{"compound": "orthorhombic NaGeB6", "space_group": "Cmce", "system": "gap: G0W0", "method": "MPB, on r2SCAN with the gap of G0W0@r2SCAN", "shortest wavelength at which a waveguide's dispersion is anomalous [nm]": 538}
{"compound": "monoclinic SrLaNiH5", "space_group": "P2_1/m", "method": "r²SCAN", "volume [Å³ per atom]": 12.2}
{"compound": "tetragonal CsAlTe2", "space_group": "I-42d", "method": "r2SCAN+rVV10", "shear modulus [GPa]": 10.9, "Young's modulus [GPa]": 28.2}
{"compound": "rhombohedral ordered In0.5Ga0.5Te", "space_group": "R3m", "method": "HSE06+D3", "energy of formation [eV per atom]": -0.36}
{"compound": "hexagonal TiAuAl", "space_group": "P6_3/mmc", "method": "r²SCAN", "density [g/cm³]": 9.19, "energy above competing phases [meV/atom]": -33, "cohesive energy [eV/atom]": 4.46, "states at Fermi level [per eV per atom]": 0.57}
{"compound": "hexagonal Ni5Si3", "space_group": "P6_3/mcm", "method": "r²SCAN", "bulk modulus [GPa]": 188}
{"compound": "U2Re2C3", "space_group": "C2/m", "system": "wavelength: 633, thickness: 10", "method": "r²SCAN", "mean absorption of a small sphere in water from 400 to 700 nm [μm² per μm³]": 12.0, "mean absorption of a small sphere in water from 700 to 1350 nm [μm² per μm³]": 4.0, "mean ε2 of the transitions between bands from 800 to 2500 nm": 37.8}
{"compound": "orthorhombic ScHf3Zr2CuTe2", "space_group": "Amm2", "system": "element: Te", "method": "r2SCAN+rVV10", "field gradient Vzz at Te [10²¹ V/m²]": -6.25, "asymmetry η of the gradient at Te": 0.30}
{"compound": "rhombohedral Ti4Ag9C3", "space_group": "R-3m", "method": "r²SCAN", "energy of formation [eV per atom]": -0.37}
{"compound": "HgSnF6", "space_group": "R-3", "method": "DD-r2SCANH with spin-orbit coupling", "calculated band gap [eV]": 7.22}
{"compound": "LiC5", "space_group": "C2/m", "method": "r²SCAN", "energy above competing phases [meV/atom]": 17}
{"compound": "NaHg2GaTe4", "space_group": "I-42m", "method": "HSE06+D3", "volume [Å³ per atom]": 32.8}
{"compound": "monoclinic Ag3Hg2In", "space_group": "P2/c", "method": "r2SCAN, from the Fermi surface", "mean plasma frequency [eV]": 7.30}
{"compound": "cubic Ta3Ru", "space_group": "Fm-3m", "method": "Meep, on r2SCAN", "contrast of the mask's dense lines [%]": 91.9, "mask's difference in best focus between two pitches [nm]": 9.3}
{"compound": "tetragonal CdAl2SnSb4", "space_group": "I-4", "system": "temperature: 300", "method": "Boltzmann equation in PET-MAD, on a structure that the potential relaxed and DFT didn't", "share of the lattice thermal conductivity that is tunnelling between modes at 300 K by the Boltzmann equation in a learned potential [%]": 0.49, "share of the heat-carrying phonons' scattering that is by four-phonon collisions at 300 K by the Boltzmann equation in a learned potential [%]": 15.1, "free path beyond which half of the heat is carried at 300 K by the Boltzmann equation in a learned potential [nm]": 396.0, "lattice thermal conductivity along a at 300 K by the Boltzmann equation in a learned potential [W/(m K)]": 11.48, "lattice thermal conductivity along b at 300 K by the Boltzmann equation in a learned potential [W/(m K)]": 11.48, "lattice thermal conductivity along c at 300 K by the Boltzmann equation in a learned potential [W/(m K)]": 9.72}
{"compound": "K2SnP2", "space_group": "Ibam", "method": "r2SCAN+rVV10", "energy of formation [eV per atom]": -0.47}
{"compound": "Cs5OsTa4OF29", "space_group": "P1", "method": "r2SCAN+rVV10", "density [g/cm³]": 5.21, "energy above competing phases [meV/atom]": 8, "cohesive energy [eV/atom]": 5.15}
{"compound": "orthorhombic DyNiB4(121) slab", "space_group": "Pbam", "system": "no spin", "method": "r²SCAN", "work function [eV]": 3.90}
{"compound": "monoclinic Ag2Bi4WO10", "space_group": "Pc", "method": "optB86b-vdW", "density [g/cm³]": 9.13, "energy above competing phases [meV/atom]": 17}
{"compound": "orthorhombic molybdenum trioxide", "system": "element: Mo", "method": "r2SCAN+U", "field gradient Vzz at Mo [10²¹ V/m²]": 6.05, "asymmetry η of the gradient at Mo": 0.52, "quadrupole coupling of ⁹⁵Mo [MHz]": 3.22, "frequency of ⁹⁵Mo's highest NQR line [MHz]": 0.92}
{"compound": "monoclinic thallium antimony sulfide (TlSbS2)", "space_group": "P2_1/c", "method": "r2SCAN+rVV10", "energy of formation [eV per atom]": -0.38}
{"compound": "cubic CdTeSe(100) slab", "space_group": "P2_13", "method": "r2SCAN+rVV10", "ionization potential [eV]": 4.98}
{"compound": "tetragonal Be2SiCN4", "space_group": "I-42m", "method": "r²SCAN", "volume [Å³ per atom]": 7.1}
{"compound": "tetragonal Th5SnSi2", "space_group": "I4/mcm", "method": "r²SCAN", "volume [Å³ per atom]": 28.0}